- Si2Cl6 adsorbed on fluorinated monoclinic ZrO2(-111), with 18.0 F per nm², coverage 0.75 per nm², intact: r2SCAN+rVV10 (remark: the surface is metastable, as it has a lower form) distortion energy of the surface on adsorption 0.01 eV, adsorbate strain energy (distortion/interaction analysis) 0.02 eV, interaction energy of the deformed adsorbate and surface -0.57 eV, nonlocal dispersion contribution to the adsorption energy -0.43 eV
- beta-Si3N4 (P63/m), Fe on Si's site, charge -2, 4 unpaired electrons, no free-carrier scattering, 1e20 defects/cm³, averaged over directions: HSE06 (partly with r2SCAN force constants) + T-matrix and Boltzmann transport (remark: the same calculation in r2SCAN missed its lab check on dopants that give free carriers; leaves out scattering by the defect's spin or reorientation; may not be converged in the phonon mesh; this method makes the pure crystal's conductivity far too high) phonon thermal conductivity at 300 K with the defect's mass mismatch but unchanged force constants 150 W/(m K)
- CHCO* dissociation into CH* and CO* on Ir(211): RPBE//rev-vdW-DF2 (remark: not checked against measurements) reaction energy relative to isolated adsorbed species, without coadsorbate interactions -1.58 eV
- neutral Br atom interacting with a neutral Te atom in vacuum, lowest electronic state found: scalar-relativistic r2SCAN ε_HOMO(R = 1.3 Å) -3.53 eV, ε_HOMO(R = 1.4 Å) -3.65 eV, ε_HOMO(R = 1.5 Å) -3.79 eV, ε_HOMO(R = 1.6 Å) -3.95 eV, ε_HOMO(R = 1.8 Å) -4.33 eV, ε_HOMO(R = 2 Å) -4.72 eV
- gaseous BH(OiPr)⁺, singlet, cation of: hydrido(isopropoxo)boron: ωB97X-D3(BJ) charge on the B atom from Hirshfeld population analysis (HPA) 0.55 e, Hirshfeld charge on the terminal H atom bonded to the central B 0.08 e, Hirshfeld (stockholder) charge of the isopropoxy moiety 0.38 e
- conversion of H2O2 and SiH(SiH3)3 to H2O and SiH(SiH3)2(OSiH3) in an aqueous medium, undissociated molecules at 1 mol/L in pure water, no explicit solvent: DLPNO-CCSD(T)/CBS//B3LYP-D4 plus ωB97M-V/SMD solvation (remark: checked against only a few measurements) reaction Gibbs energy Δ_rG at 25 °C -485.8 kJ mol⁻¹
- formation of [Au(NH2OH)(H2O)]⁺ from [Au(H2O)2]⁺ and NH2OH in aqueous solution with release of H2O, ligand, in any protonation state: hydroxylamine: r2SCAN-D4/SMD//B3LYP-D4 with 12 explicit outer waters (remark: the same calculation in ωB97M-V/SMD missed its lab check; the method's mean absolute error on like measurements is 1.9 log units) binding constant expressed as log10 K at 25 °C 9.6
- the reaction SiCl2N(C(CH3)(NCH3))(CH3)* → Me-amd* + SiCl2* on Ni/Si-terminated NiSi(010) (axes b < a < c), Me-amd: N,N'-dimethylacetamidinate: RPBE//rev-vdW-DF2 E_a from the adsorbed reactant 0.33 eV